optB88-vdW//rev-vdW-DF2 gives Mo(NH2)Cl4* → Mo(HCl)(NH)Cl3* on the Mo/N-terminated β-Mo2N(001) surface (remark: this method puts whole depositions too far uphill) a reaction energy (each species adsorbed separately) of 1.36 eV.
DFT (r2SCAN) gives amorphous In-Ga oxide (In:Ga = 1:2) (remark: a learned potential made the glass) a share of linked metal-oxygen polyhedra that share a corner of 81 %, a share of linked metal-oxygen polyhedra that share an edge of 19 % and a share of linked metal-oxygen polyhedra that share a face of 0 %.
transition-state theory with Eckart tunneling on PBE0-D3(BJ)//ωB97X-D3(BJ) predicts that the gas-phase oxidative addition Pt(CH3)2 + H2O → PtH(CH3)2(OH) (remark: the same calculation in ωB97M-V missed its lab check on rates; may be far slower at low pressure) has a log10 of the rate constant in cm³ molecule⁻¹ s⁻¹ (100 °C, high-pressure limit) of -23.2, a log10 of the rate constant in cm³ molecule⁻¹ s⁻¹ (200 °C, high-pressure limit) of -21.0, a log10 of the rate constant in cm³ molecule⁻¹ s⁻¹ (300 °C, high-pressure limit) of -19.5 and a log10 of the rate constant in cm³ molecule⁻¹ s⁻¹ (400 °C, high-pressure limit) of -18.5.
HSE06-D3(BJ)//r2SCAN+rVV10 predicts that the reaction Hf(CH3)3* + F* → Hf vacancy + HfF(CH3)3(g) at a top Hf atom (originally bonded to 6 F) on (100)-oriented HfF4 surface (surface unit cell of 1.52 nm²) (remark: not checked against measurements) has a desorption energy of the etch product of 2.43 eV.